Calculated properties

When one N2 molecule in amorphous Si4O5N2 (at one cell's lowest site, centred 2.74 Å from the nearest atom of the undisturbed glass, closest contact N to O 2.71 Å) is calculated with PBE0-D3(BJ) on r2SCAN+rVV10 geometries (remark: not checked against measurements; a learned potential made the glass), the dissolution energy (referenced to the free gas, negative if favorable) is -0.07 eV.
We ran r2SCAN+rVV10 on r2SCAN geometries on interstitial Mo in a-SiN:H with 20 at.% H (charge +3, Fermi level at mid-gap, mean over cells' lowest sites) (remark: not checked against measurements; the glass is a bond-switching model; the guest binds to a flaw of the glass in some cells) and found that its solution energy with bulk molybdenum as the reference state is 5.61 eV and its E_sol vs. isolated Mo atom is -0.38 eV.